Calculated properties

Crystal & Theory & Remark & Result \\
\hline
reaction Hf(CH3O)(MeCp)2(NH2)* → Hf(CH3OH)(MeCp)2(NH)* on Hf/N-terminated HfN(100) & harmonic transition-state theory on RPBE//rev-vdW-DF2 & the barrier may be far too high, as the path may not begin at the reactant's lowest pose & log10 of the forward rate constant in s⁻¹ at 200 °C -9.3; log10 of the forward rate constant in s⁻¹ at 300 °C -5.3; log10 of the forward rate constant in s⁻¹ at 400 °C -2.6 \\
the reaction Rh(CH2CHCH2)(CO)2* → Rh(CH2CHCH2)(CO)* + CO* on Rh(100) & harmonic transition-state theory on rev-vdW-DF2 & this method missed its lab check on barriers; it probably has a faster way to split & log10 of the forward rate constant in s⁻¹ at 200 °C 12.2; log10 of the forward rate constant in s⁻¹ at 300 °C 12.4; log10 of the forward rate constant in s⁻¹ at 400 °C 12.6; log₁₀(k_−1/s⁻¹), reverse step, per site with θ = 1 for each reacting adsorbate, T = 300 °C 9.3; log10 of the reactive uptake coefficient per gas-surface collision at T = 300 °C 0.0 \\
the reaction MoO2Br2* + SiH3* → MoO2Br* + SiH3Br* on Mo/Si-terminated tetragonal MoSi2(110) & harmonic transition-state theory on r2SCAN+rVV10//rev-vdW-DF2 & the same calculation in rev-vdW-DF2 missed its lab check on barriers; close to its periodic image, so may depend on the cell's size & log10 k_fwd (s⁻¹ per site, unit coverages) at 200 °C 4.6; log10 k_fwd (s⁻¹ per site, unit coverages) at 300 °C 6.1; log10 k_fwd (s⁻¹ per site, unit coverages) at 400 °C 7.2; log₁₀(k_−1/s⁻¹), reverse step, per site with θ = 1 for each reacting adsorbate, T = 300 °C 7.8 \\
dissociation of adsorbed SiH3F into adsorbed SiH2F and adsorbed H on the Si-terminated (021) surface of ZrSi2 (c < a < b setting) & harmonic transition-state theory on rev-vdW-DF2 & this method missed its lab check on barriers; the barrier may be too low, as DFT didn't follow the whole path & log10 of the forward rate constant in s⁻¹ at 200 °C 10.3; log10 of the forward rate constant in s⁻¹ at 300 °C 10.7; log10 of the forward rate constant in s⁻¹ at 400 °C 11.0; log₁₀(k_−1/s⁻¹), reverse step, per site with θ = 1 for each reacting adsorbate, T = 300 °C 1.2; log10 of the reactive uptake coefficient per gas-surface collision at T = 300 °C -1.0 \\